1. an O vacancy near the interface of SiO2 on Si0.75Ge0.25(001) strained to Si, 0.4 Å into the amorphous SiO2 from interface 1, at a site bonded to 2 Si: HISS (remark: one site in one model; a metastable level in HSE06; the same calculation in HSE06 missed its lab check) transition level above valence band of Si0.75Ge0.25 (+2/+1) 0.07 eV
2. P_Si–H complex near the interface of HfO₂/SiO₂ on Si₀.₇₅Ge₀.₂₅(001) strained to Si, 3.1 Å deep in Si₀.₇₅Ge₀.₂₅, from interface 1 at its top (001) face bordering SiO₂: r2SCAN meta-GGA (remark: one site in one model; one charge is only metastable; the passivant doesn't stay bonded at the defect; the same calculation in HSE06 missed its lab check) transition level above valence band of Si0.75Ge0.25 (+2/+1) -0.09 eV